{"compound": "YPd5Al2", "space_group": "I4/mmm", "system": "(100) surface, 6.1 Å film", "method": "BEEF-vdW", "remark": "doubtful: it includes the strain energy of another functional's geometry", "surface energy γ [J/m2]": 1.5}